| crystal | case | functional | remark | closest H(ads)–Mo(surf) contact [angstrom] |
|---|---|---|---|---|
| atomic hydrogen adsorbed on the Mo(321) surface at a cyclopentadienyl precoverage of 2.4 nm⁻² | 1.67 nm² of surface per periodic cell | rev-vdW-DF2 | the layer has a lower arrangement that the search missed | 1.94 |